Crystal & System & Method & Remark & Result \\
\hline
amorphous phase of In-Ga-Zn-O with 1:1:4 cation stoichiometry & O atom (bonded to 1 Ga and 3 Zn; 3.62 Å from the defect) at interstitial H (charge -1; as H on metal; nearest metals Ga at 1.5 Å, Ga at 2.3 Å, Zn at 2.5 Å, Zn at 3.0 Å and Ga at 3.1 Å) & HSE06 on r2SCAN geometries & such values missed their lab check; a learned potential made the glass; usually not the lowest form at this charge & ¹⁷O quadrupolar coupling constant C_Q -2.99 MHz \\
a-InGaZnO$_4$ & O atom (bonded to 2 In, 1 Ga and 1 Zn; 3.46 Å from the defect) at interstitial H (charge +1; as a hydroxyl; nearest metals Ga at 2.5 Å, Zn at 2.6 Å, Zn at 2.7 Å, In at 2.7 Å and Zn at 3.1 Å) & r2SCAN & such values missed their lab check; a learned potential made the glass & ¹⁷O quadrupolar coupling constant C_Q 3.72 MHz; asymmetry parameter of the nuclear quadrupole interaction 0.56 \\
amorphous In-Ga-Zn oxide (In:Ga:Zn = 2:1:1) & O atom (bonded to 3 In at 2.05 to 2.17 Å), defect-free, quenched sample 2 & HSE06 on r2SCAN geometries & such values missed their lab check; a learned potential made the glass & ¹⁷O quadrupolar coupling constant C_Q -2.43 MHz \\
amorphous phase of In-Ga-Zn-O with 2:1:2 cation stoichiometry & O atom (bonded to 3 In and 1 Ga; 2.86 Å from the defect) at interstitial H (charge +1; as a hydroxyl; nearest metals Ga at 2.3 Å, Ga at 2.3 Å, Zn at 2.7 Å, In at 2.8 Å and Zn at 3.0 Å) & HSE06 on r2SCAN geometries & such values missed their lab check; a learned potential made the glass & ¹⁷O quadrupolar coupling constant C_Q -2.46 MHz \\
non-crystalline In-Zn oxide of metal composition In:Zn = 1:1 & O atom (bonded to 3 In and 1 Zn; 3.01 Å from the defect) at an O vacancy (charge 0; the missing O was bonded to 3 In and 1 Zn; nearest metals Zn at 1.9 Å, In at 2.1 Å, In at 2.2 Å, In at 2.7 Å and Zn at 3.3 Å) & HSE06 on r2SCAN geometries & such values missed their lab check; a learned potential made the glass; the structure isn't a minimum in HSE06; it may ionize in a larger cell & ¹⁷O quadrupolar coupling constant C_Q 2.16 MHz \\
non-crystalline Ga-Zn oxide of metal composition Ga:Zn = 5:1 & O atom (bonded to 2 Ga and 1 Zn; 3.73 Å from the defect) at an O vacancy holding one H (charge +1; as H on metal; the missing O was bonded to 2 Ga and 2 Zn; nearest metals Ga at 1.9 Å, Zn at 2.0 Å, Zn at 2.3 Å, Ga at 2.4 Å and Ga at 3.2 Å) & HSE06 on r2SCAN geometries & such values missed their lab check; a learned potential made the glass & ¹⁷O quadrupolar coupling constant C_Q 6.03 MHz \\
amorphous phase of In-Ga-Zn-O with 1:2:1 cation stoichiometry & O atom (bonded to 3 In and 1 Ga; to 2 In and 1 Ga without the defect; 2.60 Å from the defect) at an O vacancy (charge 0; the missing O was bonded to 1 In and 2 Ga; nearest metals In at 1.6 Å, Ga at 1.7 Å, Ga at 2.9 Å, In at 3.1 Å and Zn at 3.4 Å) & r2SCAN & such values missed their lab check; a learned potential made the glass; includes a lasting rearrangement of the glass & ¹⁷O quadrupolar coupling constant C_Q -2.02 MHz; asymmetry parameter of the nuclear quadrupole interaction 0.42 \\
amorphous phase of In-Ga-Zn-O with 5:1:6 cation stoichiometry & O atom (bonded to 2 In and 2 Zn; 3.88 Å from the defect) at an O vacancy (charge +2; the missing O was bonded to 1 In and 3 Zn; nearest metals Zn at 2.0 Å, In at 2.3 Å, Zn at 2.4 Å, Zn at 2.5 Å and In at 3.6 Å) & HSE06 on r2SCAN geometries & such values missed their lab check; a learned potential made the glass & ¹⁷O quadrupolar coupling constant C_Q -3.23 MHz \\
a-In$_2$O$_3$ & O atom (bonded to 3 In; 3.03 Å from the defect) (the higher in coupling of 2 such) at an O vacancy (charge 0; the missing O was bonded to 4 In; nearest metals In at 1.6 Å, In at 1.8 Å, In at 2.2 Å, In at 2.5 Å and In at 3.6 Å) & HSE06 on r2SCAN geometries & such values missed their lab check; a learned potential made the glass & ¹⁷O quadrupolar coupling constant C_Q 4.12 MHz \\
amorphous phase of In-Ga-Zn-O with 3:1:1 cation stoichiometry & O atom (bonded to 4 In; to 3 In and 1 Ga without the defect; 2.18 Å from the defect) at an O vacancy holding one H (charge -1; as H on metal; the missing O was bonded to 3 In and 1 Ga; nearest metals Ga at 1.4 Å, In at 2.0 Å, In at 2.5 Å, In at 3.6 Å and Ga at 3.9 Å) & HSE06 on r2SCAN geometries & such values missed their lab check; a learned potential made the glass; metals trap two of the electrons, and in HSE06 such forms are almost never as stable as charge +1 & ¹⁷O quadrupolar coupling constant C_Q 3.64 MHz \\
amorphous phase of In-Ga-Zn-O with 1:3:6 cation stoichiometry & O atom (bonded to 4 Zn; 2.65 Å from the defect) at an O vacancy holding one H (charge +1; as H on metal; the missing O was bonded to 2 Ga and 2 Zn; nearest metals Ga at 1.8 Å, Ga at 2.3 Å, Zn at 2.3 Å, Zn at 2.5 Å and Zn at 3.2 Å) & r2SCAN & such values missed their lab check; a learned potential made the glass & ¹⁷O quadrupolar coupling constant C_Q -2.46 MHz; asymmetry parameter of the nuclear quadrupole interaction 0.64 \\
amorphous In-Ga-Zn oxide (In:Ga:Zn = 1:3:2) & O atom (bonded to 1 In and 2 Ga; 2.12 Å from the defect) at interstitial H (charge +1; as a hydroxyl; nearest metals Zn at 2.4 Å, In at 2.5 Å, In at 2.8 Å, Ga at 2.9 Å and Zn at 2.9 Å) & HSE06 on r2SCAN geometries & such values missed their lab check; a learned potential made the glass & ¹⁷O quadrupolar coupling constant C_Q 4.56 MHz \\
amorphous In-Ga oxide (In:Ga = 2:1) & O atom (bonded to 4 In; 3.41 Å from the defect) at an O vacancy (charge 0; the missing O was bonded to 2 In and 1 Ga; nearest metals In at 1.5 Å, In at 1.8 Å, Ga at 1.9 Å, Ga at 3.5 Å and In at 3.6 Å) & r2SCAN & such values missed their lab check; a learned potential made the glass & ¹⁷O quadrupolar coupling constant C_Q 2.34 MHz; asymmetry parameter of the nuclear quadrupole interaction 0.39 \\
a-Ga$_2$O$_3$ & O atom (bonded to 3 Ga; 2.51 Å from the defect) at an O vacancy (charge +2; the missing O was bonded to 4 Ga; nearest metals Ga at 2.1 Å, Ga at 2.2 Å, Ga at 2.3 Å, Ga at 2.4 Å and Ga at 3.3 Å) & HSE06 on r2SCAN geometries & such values missed their lab check; a learned potential made the glass & ¹⁷O quadrupolar coupling constant C_Q 5.98 MHz \\
amorphous phase of In-Ga-Zn-O with 10:1:1 cation stoichiometry & O atom (bonded to 3 In and 1 Zn; 3.45 Å from the defect) at an O vacancy (charge 0; the missing O was bonded to 4 In; nearest metals In at 1.7 Å, In at 2.3 Å, In at 2.6 Å, In at 2.7 Å and Ga at 3.4 Å) & HSE06 on r2SCAN geometries & such values missed their lab check; a learned potential made the glass; it may ionize in a larger cell & ¹⁷O quadrupolar coupling constant C_Q 3.91 MHz \\
amorphous phase of In-Ga-Zn-O with 4:2:3 cation stoichiometry & O atom (bonded to 1 In and 2 Zn; to 1 In and 3 Zn without the defect; 2.92 Å from the defect) at an O vacancy holding one H (charge +1; as H on metal; the missing O was bonded to 3 In and 1 Zn; nearest metals In at 2.1 Å, In at 2.3 Å, Zn at 2.3 Å, In at 2.4 Å and Zn at 3.2 Å) & HSE06 on r2SCAN geometries & such values missed their lab check; a learned potential made the glass & ¹⁷O quadrupolar coupling constant C_Q 4.44 MHz \\